Simulation summary

MoS2, Fe migration by the interstitial mechanism, bulk 2H, charge +1, unpaired electrons: 3 by HSE06 (remark: this method missed its lab check) -> hopping barrier within the (0 0 1) plane 0.37 eV
rutile titania, vacancy-assisted diffusion of substitutional hafnium on titanium sites, 4- charge state by HSE06 (remark: this method missed its lab check) -> diffusion barrier along [0 0 1] 2.41 eV
WC-type tantalum mononitride (P6̄m2, No. 187), vacancy-assisted diffusion of substitutional ruthenium on tantalum sites by r²SCAN (remark: 1 of the search's elastic bands or relaxations gave no result, which could hide a lower path) -> barrier to migration along the (0 0 1) plane 3.77 eV, energy at the top of the highest solute-atom jump 3.47 eV, upper limit of the migration energy for three-dimensional diffusion 4.70 eV
3C-silicon carbide, Hᵢ diffusion, 1+ charge state by RPA+ on HSE06's orbitals (remark: this method missed its lab check) -> E_m (3D) 0.60 eV
bixbyite scandia, Hᵢ diffusion, 1- charge state by RPA+ on r2SCAN's orbitals (remark: this method missed its lab check) -> E_m (3D) 1.59 eV
wurtzite beryllia (P6₃mc, No. 186), Laᵢ diffusion, 3+ charge state by r²SCAN -> E_m (3D) 2.94 eV
zinc-blende gallium antimonide, Hᵢ diffusion, 1- charge state by r²SCAN -> E_m (3D) 0.91 eV
rutile stannic oxide, vacancy-assisted diffusion of substitutional chlorine on oxygen sites, 1+ charge state by RPA+ on HSE06's orbitals (remark: The lowest form has the vacancy as far from the guest as the definition allows, so they may repel, and be kept together only by the definition; HSE06's own value at that k-point differs by 0.68 eV from that with the cell's usual sampling, so the defect's levels disperse or its state differs; this method missed its lab check) -> diffusion barrier along [0 0 1] 3.71 eV
β-gallium(III) oxide (C2/m, No. 12), Beᵢ diffusion, 2+ charge state by HSE06 -> migration energy barrier along the [0 1 0] direction 0.85 eV
orthorhombic copper germanide, Cuᵢ diffusion, path: the easiest by r2SCAN on a learned potential's paths -> diffusion energy barrier 0.03 eV
rock-salt potassium fluoride, fluorine vacancy migration, 1+ charge state by HSE06 -> migration barrier for the shortest hop (3.76 Å) 0.67 eV
bixbyite indium(III) oxide (Ia3̄, No. 206), Coᵢ diffusion, 2+ charge state, unpaired electrons: 3 by r²SCAN -> E_m (3D) 0.72 eV
bulk 2H-tungsten disulphide (P6₃/mmc, No. 194), Mnᵢ diffusion, neutral charge state, unpaired electrons: 3 by HSE06 (remark: In r2SCAN, at the highest saddle, 1.0 electrons are in levels that lie above the host's conduction edge or under 0.15 eV below it, so they may be the host's, and the defect may not hold this charge there) -> barrier to migration along the (0 0 1) plane 0.36 eV
zinc-blende boron arsenide, Clᵢ diffusion, 1- charge state by RPA+ on HSE06's orbitals (remark: this method missed its lab check) -> E_m (3D) 1.72 eV
wurtzite aluminum nitride, vacancy-assisted diffusion of substitutional germanium on aluminum sites, 2- charge state by HSE06 (remark: this method missed its lab check) -> hopping barrier within the (0 0 1) plane 2.50 eV
silver magnesium aluminum selenide (AgMg₂AlSe₄) (I4̄2m, No. 121), silver vacancy migration, ion charge: 1, path: the easiest by HSE06 on a learned potential's paths -> diffusion energy barrier 1.19 eV
A15 trimolybdenum silicide (Pm3̄n, No. 223), molybdenum vacancy migration, path: the easiest by r2SCAN on a learned potential's paths -> diffusion energy barrier 1.48 eV
ZnPtRh2O6 (Cmmm), Zn migration by the vacancy mechanism, path: the easiest by r2SCAN on a learned potential's paths -> diffusion energy barrier 0.74 eV
beta-zinc molybdate, oxygen vacancy migration, ion charge: -2, path: the easiest by r2SCAN on a learned potential's paths -> diffusion energy barrier 1.03 eV
hcp titanium (P6₃/mmc, No. 194), vacancy-assisted diffusion of substitutional aluminum on titanium sites by r²SCAN -> barrier to migration along the (0 0 1) plane 0.97 eV, energy at the top of the highest solute-atom jump 0.97 eV, upper limit of the migration energy for three-dimensional diffusion 1.16 eV, Q_d 3.28 eV, energy of vacancy formation 2.34 eV, solute–vacancy pair binding energy (negative = repulsive) 0.03 eV; vs experimental value: Ti (β, Im-3m): activation energy of diffusion 150 kJ/mol (polycrystal, for Al, 1223 to 1573 K, interdiffusion couples)
ordered zinc-blende InGaAs₂ (P4̄m2, No. 115), Sbᵢ diffusion, 1+ charge state by r²SCAN (remark: The search reached its limit of time before it had tried every likely hop, so a lower path is likelier than usual) -> migration energy barrier along the [1 0 0] direction 0.95 eV, two-dimensional migration barrier ΔE_m in the (0 0 1) plane (upper limit) 1.17 eV, upper limit of the migration energy for three-dimensional diffusion 1.47 eV
diamond-cubic carbon, Inᵢ diffusion, 1+ charge state by r²SCAN (remark: In r2SCAN a form with the displaced host atom further from the guest, or the host further rearranged, lies up to 0.6 eV below the lowest compact form; At the highest saddle the closed shell isn't the lowest electronic state; If the spin changes on the way, to 2 unpaired electrons, the barrier in r2SCAN could be as low as 4.68 eV; If the spin changes on the way, to 2 unpaired electrons, the barrier in HSE06 could be as low as 4.81 eV) -> E_m (3D) 4.89 eV
rutile germania, Arᵢ diffusion, neutral charge state by HSE06 (remark: this method missed its lab check) -> diffusion barrier along [0 0 1] 0.17 eV
zinc-blende indium(III) phosphide, Ptᵢ diffusion, 1+ charge state, unpaired electrons: 1 by RPA+ on HSE06's orbitals (remark: The program warned of lost_moment) -> E_m (3D) 0.96 eV
GaAs, W migration by the interstitial mechanism, zinc-blende, charge 0 by RPA+ on HSE06's orbitals (remark: At the highest saddle the closed shell isn't the lowest electronic state; If the spin changes on the way, to 2 unpaired electrons, the barrier in r2SCAN in the smaller cell could be as low as 1.54 eV; The program warned of excitonic_instability) -> E_m (3D) 2.03 eV
bulk 2H-tungsten diselenide, Niᵢ diffusion, neutral charge state by r²SCAN (remark: this method missed its lab check) -> hopping barrier within the (0 0 1) plane 1.21 eV
zinc-blende ZnS (F4̄3m, No. 216), vacancy-assisted diffusion of substitutional aluminum on zinc sites, 1- charge state by r²SCAN -> E_m (3D) 1.51 eV, energy at the top of the highest solute-atom jump 1.51 eV
garnet Y₃Al₅O₁₂, vacancy-assisted diffusion of substitutional nitrogen on oxygen sites, 1+ charge state by HSE06 (remark: this method missed its lab check) -> E_m (3D) 1.30 eV
ordered zinc-blende SiGe, Mnᵢ diffusion, 1+ charge state, unpaired electrons: 4 by RPA+ on r2SCAN's orbitals (remark: r2SCAN's gap at that k-point is only 0.46 eV in one structure, and the RPA is unsure at small gaps) -> E_m (3D) 0.53 eV
wurtzite zinc(II) oxide (P6₃mc, No. 186), Alᵢ diffusion, 3+ charge state by HSE06 (remark: In r2SCAN a form with the displaced host atom further from the guest, or the host further rearranged, lies up to 0.3 eV below the lowest compact form) -> barrier to migration along the (0 0 1) plane 1.65 eV
zinc-blende boron nitride, Znᵢ diffusion, 2+ charge state by RPA+ on r2SCAN's orbitals (remark: this method missed its lab check) -> E_m (3D) 1.53 eV
ZnTe, C migration by the interstitial mechanism, zinc-blende, charge -2 by RPA+ on HSE06's orbitals (remark: this method missed its lab check) -> E_m (3D) 1.00 eV